DFT results

HSE06 on r²SCAN+rVV10 geometries predicts that wurtzite Ga0.75Sc0.25N with 12.5% Y on the cation sublattice (stress-free, one Ga30Sc12Y6N48 SQS, most favourable unconstrained ferroelectric reversal path identified in a cell of 48 f.u.) has a calculated bandgap (at the transition state) of 3.17 eV.